DFT results

crystal; space group; case; functional; formation energy [eV]
Mg2ZnO3; No. 139; neutral O vacancy defect (Vac_O) (next to 5 Mg and 1 Zn), referenced to the elemental phases, 30 atoms per supercell, biaxial ε∥ = +0.75% in (001); SevenNet-l3i5 (machine-learned potential); 6.06
InAl2GaS6; No. 146; neutral Al vacancy defect (Vac_Al) (site 2 of 2), supercell size: 30 atoms, reference: pure elements; DFT-LDA; 5.97